formula & space group & case & functional & remark & result & observed \\
\hline
HfZrB & P2$_{1}$/m & P21/m configuration, 64% heteroatomic pairs & r2SCAN & - & density ρ 9.370 g cm⁻³; mean NN distance 2.478 Å; length of lattice vector a 5.518 Å; length of lattice vector b 3.180 Å; unit cell dimension c 11.48 Å; cell angle beta (conventional cell) 99.04 ° & - \\
CeNi$_{2}$In & Fm$\bar{3}$m & - & PBEsol & - & density ρ 9.047 g cm⁻³; mean NN distance 2.810 Å; length of lattice vector a 6.490 Å; average nearest-neighbor distance at the 8-coordinate Ni site 2.810 Å & - \\
CaAuAs & P4/nmm & - & r2SCAN & - & density ρ 7.878 g cm⁻³; mean NN distance 2.893 Å; length of lattice vector a 4.293 Å; unit cell dimension c 7.134 Å; d$_{min}$(Au–any atom) 2.824 Å & - \\
TiNBr & R$\bar{3}$m & - & r2SCAN+D3(BJ) & - & density ρ 4.886 g cm⁻³; mean NN distance 2.253 Å; length of lattice vector a 3.431 Å; unit cell dimension c 28.35 Å; average nearest-neighbor distance at the 4-coordinate Ti site 2.014 Å & - \\
CsSnI$_{3}$ & Cmcm & - & HSE06 & - & density ρ 4.532 g cm⁻³; mean NN distance 3.334 Å; length of lattice vector a 4.729 Å; length of lattice vector b 16.04 Å; unit cell dimension c 12.22 Å; average nearest-neighbor distance at the 6-coordinate Sn site 3.203 Å & - \\
Cd$_{2}$Hg$_{6}$S$_{5}$Te$_{3}$ & P3m1 & - & r2SCAN & - & density ρ 6.968 g cm⁻³; mean NN distance 2.625 Å; length of lattice vector a 4.360 Å; unit cell dimension c 28.53 Å; average nearest-neighbor distance at the 4-coordinate Hg site 2.685 Å & - \\
CuAlSe$_{2}$ & R3m & - & r2SCAN & - & density ρ 4.728 g cm⁻³; mean NN distance 2.363 Å; length of lattice vector a 3.973 Å; unit cell dimension c 19.15 Å; average nearest-neighbor distance at the 4-coordinate Se site 2.429 Å & CuAlSe2 (chalcopyrite, I-42d): density 4.7 g/cm³ \\
BeMg$_{2}$Zn$_{2}$SeTe$_{4}$ & Cm & - & r2SCAN & - & density ρ 4.609 g cm⁻³; mean NN distance 2.566 Å; length of lattice vector a 35.30 Å; length of lattice vector b 4.281 Å; unit cell dimension c 7.433 Å; cell angle beta (conventional cell) 93.68 ° & - \\
Ce2Li2O2TeS & Imma & - & PBEsol & - & density ρ 5.586 g cm⁻³; mean NN distance 2.420 Å; length of lattice vector a 5.643 Å; length of lattice vector b 5.672 Å; unit cell dimension c 18.04 Å; average nearest-neighbor distance at the 7-coordinate Li site 2.630 Å & - \\
WCo5PtAl & Amm2 & - & PBEsol & - & density ρ 12.41 g cm⁻³; mean NN distance 2.490 Å; length of lattice vector a 4.055 Å; length of lattice vector b 5.261 Å; unit cell dimension c 8.792 Å; average nearest-neighbor distance at the 12-coordinate W site 2.557 Å & - \\
LaNbO4 & I41/amd & - & HSE06 & - & density ρ 4.997 g cm⁻³; mean NN distance 1.939 Å; length of lattice vector a 7.574 Å; unit cell dimension c 6.856 Å; average nearest-neighbor distance at the 4-coordinate Nb site 1.837 Å & LaNbO4 (monoclinic, C2/c): density 5.906 g/cm³ (powder, X-ray density, XRD unit cell) \\
MgTi$_{3}$Fe$_{4}$ & R$\bar{3}$m & - & r2SCAN & doubtful & density ρ 5.716 g cm⁻³; mean NN distance 2.602 Å; length of lattice vector a 4.306 Å; unit cell dimension c 21.24 Å; average nearest-neighbor distance at the 14-coordinate Fe site 2.819 Å & - \\
SrCaW2O8 & I-4 & - & HSE06 & - & density ρ 6.130 g cm⁻³; mean NN distance 1.910 Å; length of lattice vector a 5.370 Å; unit cell dimension c 11.71 Å; average nearest-neighbor distance at the 8-coordinate Ca site 2.519 Å & - \\
LiLaS2 & R-3m & - & PBEsol & - & density ρ 3.932 g cm⁻³; mean NN distance 2.801 Å; length of lattice vector a 4.117 Å; unit cell dimension c 18.12 Å; average nearest-neighbor distance at the 6-coordinate S site 2.817 Å & - \\
Na$_{2}$AgAsSeS$_{3}$ & Cm & - & PBEsol & - & density ρ 3.633 g cm⁻³; mean NN distance 2.397 Å; length of lattice vector a 7.765 Å; length of lattice vector b 7.782 Å; unit cell dimension c 6.499 Å; cell angle beta (conventional cell) 109.9 ° & - \\
SnSSe & R3m & - & rVV10 & - & density ρ 5.192 g cm⁻³; mean NN distance 2.771 Å; length of lattice vector a 3.844 Å; unit cell dimension c 34.45 Å; average nearest-neighbor distance at the 6-coordinate Sn site 2.801 Å & - \\
Zr$_{2}$TiWSi$_{4}$ & Pm & - & r2SCAN & - & density ρ 6.862 g cm⁻³; mean NN distance 2.525 Å; length of lattice vector a 5.117 Å; length of lattice vector b 3.740 Å; unit cell dimension c 6.661 Å; cell angle beta (conventional cell) 92.06 ° & - \\
CO$_{14}$ & R$\bar{3}$m & - & HSE06+D3 & - & density ρ 1.915 g cm⁻³; mean NN distance 1.355 Å; length of lattice vector a 8.631 Å; average distance from the O site to the atoms in its nearest-neighbour shell 1.385 Å & - \\
Ru$_{3}$GaGe$_{2}$ & P$\bar{6}$m2 & - & r2SCAN & - & density ρ 8.623 g cm⁻³; mean NN distance 2.562 Å & - \\
Pd$_{2}$PtAuZn & Cmcm & - & r2SCAN & - & density ρ 14.78 g cm⁻³; mean NN distance 2.679 Å; length of lattice vector a 4.055 Å; length of lattice vector b 18.34 Å; unit cell dimension c 4.052 Å; average nearest-neighbor distance at the 12-coordinate Pt site 2.846 Å & - \\
CsVN$_{2}$ & Fd$\bar{3}$m & -1% strain applied along the [110] axis & HSE06 & - & density ρ 4.978 g cm⁻³; mean NN distance 2.194 Å; distance from nitrogen to the closest atom in its first coordination shell 1.787 Å; d$_{max}$ from N to its first coordination shell 1.793 Å; avg. transverse strain ε$_{T}$ 0.307 % & - \\
NaBaCdSb & P42/mmc & - & r2SCAN & - & density ρ 5.031 g cm⁻³; mean NN distance 3.496 Å & - \\
Ca$_{4}$SrTe$_{5}$ & R$\bar{3}$m & - & r2SCAN & - & density ρ 4.377 g cm⁻³; mean NN distance 3.216 Å; length of lattice vector a 4.563 Å; unit cell dimension c 55.91 Å; average nearest-neighbor distance at the 6-coordinate Ca site 3.206 Å & - \\
Ca$_{4}$Au$_{2}$Se & P2$_{1}$/m & - & r2SCAN & - & density ρ 4.909 g cm⁻³; mean NN distance 2.845 Å; length of lattice vector a 7.238 Å; length of lattice vector b 7.065 Å; unit cell dimension c 8.620 Å; cell angle beta (conventional cell) 103.6 ° & - \\
LaCo$_{2}$P & Cmmm & - & PBEsol & - & density ρ 7.688 g cm⁻³; mean NN distance 2.436 Å; length of lattice vector a 3.761 Å; length of lattice vector b 16.87 Å; unit cell dimension c 3.920 Å; average distance from the Co site to the atoms in its nearest-neighbour shell 2.298 Å & - \\
In2Al6Sb5As3 & P3m1 & - & r2SCAN & - & density ρ 4.486 g cm⁻³; mean NN distance 2.598 Å; length of lattice vector a 4.297 Å; unit cell dimension c 28.36 Å; average nearest-neighbor distance at the 4-coordinate Sb site 2.678 Å & - \\
CaMgGa$_{4}$ & P6/mmm & - & r2SCAN & - & density ρ 4.807 g cm⁻³; mean NN distance 2.767 Å; length of lattice vector a 4.498 Å; unit cell dimension c 6.767 Å; average nearest-neighbor distance at the 14-coordinate Ca site 3.263 Å & - \\
RuCu$_{3}$Ni$_{5}$ & I$\bar{4}$m2 & - & r2SCAN & - & density ρ 7.992 g cm⁻³; mean NN distance 2.401 Å; length of lattice vector a 3.385 Å; unit cell dimension c 21.22 Å; average distance from the Ni site to the atoms in its nearest-neighbour shell 2.581 Å & - \\
VReFe$_{4}$ & F$\bar{4}$3m & +1% (001) biaxial strain & PBEsol & - & density ρ 11.16 g cm⁻³; mean NN distance 2.411 Å; distance from rhenium to the closest atom in its first coordination shell 2.672 Å; d$_{max}$ from Re to its first coordination shell 2.813 Å; out-of-plane strain ε$_{⊥}$ for the (001) orientation -0.879 % & - \\
Ag & Fm$\bar{3}$m & +0.75% (110) biaxial strain & r2SCAN & - & density ρ 10.28 g cm⁻³; mean NN distance 2.881 Å; distance from silver to the closest atom in its first coordination shell 2.881 Å; d$_{max}$ from Ag to its first coordination shell 2.924 Å; out-of-plane strain ε$_{⊥}$ for the (110) orientation -0.751 % & unstrained Ag (Fm-3m): density 10.5 g/cm³ (bulk) \\
Sr$_{4}$MgS$_{5}$ & I4/mmm & - & r2SCAN & - & density ρ 3.426 g cm⁻³; mean NN distance 2.832 Å; length of lattice vector a 4.209 Å; unit cell dimension c 29.27 Å; average nearest-neighbor distance at the 6-coordinate Mg site 2.875 Å & - \\
BeZn$_{3}$TeS$_{3}$ & Imm2 & Cm configuration, 42% heteroatomic pairs & r2SCAN & - & density ρ 4.389 g cm⁻³; mean NN distance 2.273 Å; length of lattice vector a 7.700 Å; length of lattice vector b 7.736 Å; unit cell dimension c 10.90 Å & - \\